Simulation summary

crystal, case, method, remark, result
amorphous In-Ga oxide (In:Ga = 1:5), "O atom (neighbours Ga at 1.85 Å (which has 4 O), Ga at 1.89 Å (4 O), In at 2.13 Å (5 O); 2.38 Å from the defect) at an O vacancy (charge +2; the missing O was bonded to 1 In and 2 Ga; nearest metals Ga at 1.9 Å, In at 2.2 Å, Ga at 2.3 Å, Ga at 3.2 Å and Ga at 3.3 Å)", r2SCAN meta-GGA, such values missed their lab check; a learned potential made the glass, quadrupole coupling C_Q of ¹⁷O 6.61 MHz; field-gradient asymmetry η 0.20
In2O3 (Ia-3) at a substitutional Ce doping level of 1.9×10²¹/cm³ (6.25% of In positions), "uncharged dopants in a regular array, each next to 6 oxygen atoms, r2SCAN lattice as before doping, point symmetry 2 at the dopant, SOC ignored", TASK on r2SCAN geometries, "not checked against measurements; another form is close in energy, and other methods may prefer it; dopant states pin the Fermi level, so the carrier count is an estimate", Fermi level above the conduction band edge (undoped host with as many electrons in rigid bands) 0.871 eV; density of states at the Fermi level (undoped host with as many electrons in rigid bands) 1.3e+21 per eV per cm³
reaction TiI4(g) + 1/2 Si2Cl6(g) + 7/2 H2(g) → TiSi(s) + 3 HCl(g) + 4 HI(g), -, ωB97M(2) with measured sublimation enthalpies and rev-vdW-DF2's formation energy of the solid, the same calculation in ωB97M-V missed its lab check, reaction enthalpy at 298 K 4.70 eV
amorphous In-Ga-Zn oxide (In:Ga:Zn = 2:1:3), "O atom (bonded to 3 In and 1 Zn; 3.16 Å from the defect) at interstitial H (charge +1; as a hydroxyl; nearest metals Zn at 2.4 Å, Zn at 2.4 Å, In at 2.5 Å, In at 2.6 Å and In at 2.7 Å)", r2SCAN meta-GGA, such values missed their lab check; a learned potential made the glass, quadrupole coupling C_Q of ¹⁷O 2.52 MHz; field-gradient asymmetry η 0.50
amorphous ternary oxide containing indium and gallium in a mole ratio of 1 to 2, "O atom (bonded to 2 In and 1 Ga at 1.80 to 2.20 Å), pristine structure from quench run 4", r2SCAN meta-GGA, such values missed their lab check; a learned potential made the glass, quadrupole coupling C_Q of ¹⁷O 3.28 MHz; field-gradient asymmetry η 0.57
clean a-HfO2, "etch step *HfBr3 + HBr(g) → *HfBr3-Br + H (on 1 O), where Br is shared with Hf and Hf (HBr splitting its H-Br bond; once the site has reacted with 3 HBr), 1.19 nm^2 surface supercell", ωB97M-V//r2SCAN+rVV10, not checked against measurements; one patch of a glass that a learned potential made, adsorption energy before reaction (negative if bound) -0.29 eV
amorphous ternary oxide containing gallium and zinc in a mole ratio of 2 to 1, "O atom (neighbours Ga at 1.82 Å (which has 4 O), Zn at 1.87 Å (4 O), Zn at 1.93 Å (4 O)), quenched structure 7, no defects, broadening of 1 eV, energy axis shifted so the ZnO peak matches experiment", r2SCAN with a full core hole, such values missed their lab check; a learned potential made the glass, onset of the O K-edge absorption (where the cross-section reaches 0.25 Mb) 532.26 eV; centroid of the O K-edge absorption (over 528 to 548 eV) 538.87 eV; peak energy of the O K-edge absorption (1st of 2 peaks) 535.1 eV; peak energy of the O K-edge absorption (2nd of 2 peaks) 538.2 eV
amorphous In-Ga-Zn oxide (In:Ga:Zn = 5:1:6), metal with a share of the trapped electrons at an O vacancy (charge 0), LAK on r2SCAN geometries, "such values missed their lab check, which had only other elements; a learned potential made the glass; some sites may ionize in a larger cell; some sites include a lasting rearrangement of the glass", size of the quadrupole coupling C_Q of ¹¹⁵In (mean over 26 sites where that is In) 249 MHz; size of the quadrupole coupling C_Q of ¹¹⁵In (lowest of 26 sites where that is In) 89 MHz; size of the quadrupole coupling C_Q of ¹¹⁵In (highest of 26 sites where that is In) 394 MHz; scatter (1σ) of the size of the quadrupole coupling C_Q of ¹¹⁵In (over 26 sites where that is In) 78 MHz; size of the quadrupole coupling C_Q of ¹¹⁵In (mean over the 14 sites where it's bonded to 3 O) 272 MHz; size of the quadrupole coupling C_Q of ¹¹⁵In (mean over the 9 sites where it's bonded to 4 O) 227 MHz